Computed values

Formula, Symmetry, Method, Remark, Energy of mixing from GeSe2 and GeS2 in the Fdd2 structure [meV/atom]
Ge2Se3S, P1, optB88-vdW, doubtful: it includes the strain energy of another functional's geometry, 0.311
Ge2SeS3, P1, GGA-PBEsol, doubtful: the cell and its end members may not have kept one structure, 2.004
Ge6Se7S5, P1, LDA, doubtful: it includes the strain energy of another functional's geometry, -0.700
GeSeS, Cc, GGA-PBE, -, 0.704